monoclinic ordered Sc0.125Al0.875N in Cm, monoclinic, Au_Sc center, atomically ordered alloy
functional: HSE
Au–N nearest-neighbour bond length for charge +2: 2.03 Å
off-centre displacement of the Au atom at charge +2: 0.05 Å
Au–N nearest-neighbour bond length for charge +1: 2.09 Å
off-centre displacement of the Au atom at charge +1: 0.06 Å
Au–N nearest-neighbour bond length for charge 0: 2.09 Å
off-centre displacement of the Au atom at charge 0: 0.14 Å